formula  functional  result
Cu Σ7(123) GB with C substituting for Cu at the compressed site (2× supercell)  r2SCAN (our DFT code, on a learned potential's structure, mesh ang: 32)  segregation energy per defect -0.47 eV; boundary energy 0.79 J/m²
Mo Σ11(113) grain boundary with C at interstitial site 2  r2SCAN  segregation energy per defect -2.01 eV; boundary energy 1.06 J/m²; excess volume 0.404 Å; specific resistance 1.008 fΩ m²
S for Si in the film (site 1, with 4 Ti and 1 Si as neighbours) at a contact of amorphous Ti0.50Si0.50 on Si, sample 1  r2SCAN (VASP, unrelaxed, k points: 2)  segregation energy from the bulk -2.22 eV; shift of the electron barrier -0.035 eV
oxygen on Pt(111) at +5% strain  BEEF-vdW (VASP, free layers: 3, k points: 12, layers: 6)  O adsorption energy at 1/4 ML -1.32 eV; change in work function at 1/4 ML 0.20 eV
Se dopant in a void of the amorphous Ti0.50(Si,Ge)0.50 contact layer on Si0.5Ge0.5 (wide sample 3, site 1, coordinated by 2 Ti, 4 Ge and 3 Si)  r2SCAN  volume added by the dopant 10.9 Å³; energy left once the dopant is taken out 0.29 eV; volume change left once the dopant is taken out, in size 3.8 Å³
silicon atom jump along Si(0)–Si(II)–O at entry 30 (2.35 Å Si–Si bond, 144° Si–O–Si angle) of a rough interface between Si(001) and SiO2  r2SCAN (VASP, relaxed, arrangements: 3, force limit: 0.04)  formation energy relative to the atom in crystalline Si 4.22 eV
substitutional P on Si site 1 (1 Ge and 3 Si neighbours) in plane 3 of the a-Ti0.50(Si,Ge)0.50/Si0.5Ge0.5 contact (wide sample 10)  r2SCAN  volume added by the dopant -0.811 Å³; energy left once the dopant is taken out 0.00080 eV; volume change left once the dopant is taken out, in size 0.15 Å³
C dopant occupying Si site 2 in layer 3 of an amorphous Ti0.62(Si,Ge)0.38 contact to Si0.5Ge0.5 (2 Ge and 2 Si nearest neighbors, sample 1)  r2SCAN  volume added by the dopant -15.7 Å³; energy left once the dopant is taken out 0.00034 eV; volume change left once the dopant is taken out, in size 0.11 Å³
atomic oxygen on the Ir(111) surface following a 30 L O2 exposure at 200 K  kinetic Monte Carlo on BEEF-vdW (VASP)  oxygen coverage 0.51 ML
(10-11) grain boundary in Ru with vacancies at both the loose site and the tight site  LDA (CP2K, on a learned potential's structure, mesh ang: 28, transmission mesh ang: 130)  specific resistance 0.263 fΩ m²
oxygen left on a one-atom-thick molybdenum overlayer on the (110) face of tungsten by an exposure of 30 L to O2 at 400 K  r2SCAN (VASP)  adsorption energy of the last O atoms -4.20 eV; mean O adsorption energy -4.34 eV
substitutional Sn on Si site 2 (1 Ti and 4 Si neighbours) in plane 1 of the a-Ti0.50Si0.50/Si contact (wide sample 9)  r2SCAN (VASP, unrelaxed, spin orbit: False)  segregation energy from the bulk 0.02 eV; shift of the electron barrier -0.011 eV
Σ13(134) iridium grain boundary with F substituted at the spacious site, N substituted at the compressed site and one C atom in interstitial void 3  r2SCAN (our DFT code, on a learned potential's structure, coarse mesh, relaxed ang: 6.5)  segregation energy per defect -0.74 eV; boundary energy 0.93 J/m²
BCl insertion step at the H3Si–SiH3 bond  MP2 (PySCF)  insertion barrier 54.89 kJ/mol
As substituting for Si in plane 4 (site 1, 4 Si neighbors) at the a-Ni0.50Si0.50/Si interface, sample 1  HSE06 + spin-orbit coupling  segregation energy from the bulk -0.56 eV; shift of the electron barrier -0.858 eV
a Σ11(113) grain boundary in Co with Si for its tight atom  r2SCAN (our DFT code, mesh ang: 32)  segregation energy per defect 0.17 eV; boundary energy 0.84 J/m²
Ru (10-15) grain boundary with interstitial S at site 3 and substitutional O at the loose site  r2SCAN (VASP, on a learned potential's structure, coarse mesh, grain ang: 14, relaxed ang: 10)  segregation energy per defect -1.43 eV
As substituting for Si in the amorphous Ti0.50(Si,Ge)0.50 film of a contact to Si0.5Ge0.5 (sample 2, site 3, 7 Ti and 2 Si neighbors)  r2SCAN (VASP, unrelaxed)  segregation energy from the bulk -0.78 eV; shift of the electron barrier -0.005 eV
P for Si in plane 1 (site 1, with 4 Si as neighbours) at a contact of amorphous Ti0.33Si0.67 on Si, sample 3  r2SCAN (our DFT code, unrelaxed, k points: 2)  segregation energy from the bulk -0.49 eV; shift of the electron barrier -0.414 eV
B hopping along Si³⁺-NH(for O)-Si⁴⁺ at a Si(110)/SiO2 interface, model E (across 2: Si-O-Si 121°) with charge +1  HSE06 (CP2K, on relaxed structures, arrangements: 3, mesh: 1, relaxer: hse06)  energy change in the hop -0.230 eV
In for Si in plane 1 (site 1, with 1 Ti and 4 Si as neighbours) at a contact of amorphous Ti0.50Si0.50 on Si, sample 23  HSE06 + spin-orbit coupling  segregation energy from the bulk -1.33 eV; shift of the electron barrier -0.055 eV
Sn substituting for Si in plane 5 (site 1, 4 Si neighbors) at the a-Mo0.33Si0.67/Si interface, sample 3  r2SCAN  volume added by the dopant 7.35 Å³; energy left once the dopant is taken out 0.00034 eV; volume change left once the dopant is taken out, in size 0.14 Å³
Cs diffusion via the O-Al-O path around site 79 in a-SiO2 model A (Al on a Si⁴⁺ site, Si-O-Si bond angles of 137° and 138°)  r2SCAN (VASP, relaxed, repeats: 2x1x1)  formation energy relative to the atom in crystalline Si -11.56 eV
Σ19(331) boundary in iridium with fluorine occupying interstitial position 1  r2SCAN (CP2K, on a learned potential's structure, mesh ang: 28, transmission mesh ang: 130)  specific resistance 0.885 fΩ m²
chemisorbed O on 1 ML Ni/Co(0001) strained by +1%  the mean of r2SCAN and BEEF-vdW  O adsorption energy at 1/4 ML -2.18 eV; change in work function at 1/4 ML 1 eV; energy of swapping the top two layers under oxygen -0.11 eV/atom
elementary arsenic diffusion step along Si⁰–Si³⁺–O in structure B of the (001)-oriented Si–SiO2 interface (entry 5 with Si–Si = 2.34 Å and Si–O–Si = 137°) strained by +0.4%  HSE06  energy change in the hop 1.92 eV
elimination of COF2 from (H3C)3Si-OCF3  CCSD(T) (PySCF, basis: def2-TZVPD, threshold: 0.0001)  barrier 1.611 eV
a Σ9(114) grain boundary in Cu with O in hole 1  PET-MAD (a learned potential, relaxed ang: 6.5)  segregation energy per defect -0.64 eV; boundary energy 0.31 J/m²; excess volume 0.460 Å
Ga-doped a-Ti0.50Si0.50/Si contact (sample 2, dopant on Si site 5 in the film, coordination 6 Ti + 3 Si)  r2SCAN (VASP, unrelaxed, k points: 2)  segregation energy from the bulk -0.29 eV; shift of the electron barrier 0.012 eV
chemisorbed O on 1 ML Pd/Ru(0001) strained by -1.3%  BEEF-vdW (Quantum ESPRESSO, free layers: 2, k points: 12, layers: 10)  O adsorption energy at 1/4 ML -0.48 eV
oxygen on Ag(111) at +5% strain  BEEF-vdW (VASP, free layers: 2, k points: 12, layers: 4)  O adsorption energy at 1/4 ML -0.52 eV; O adsorption energy from 1/4 to 1/2 ML 0.38 eV
insertion of BBr into the H3Si–Cl bond  CCSD(T) at the basis limit  insertion barrier 28.56 kJ/mol; reaction energy -236.71 kJ/mol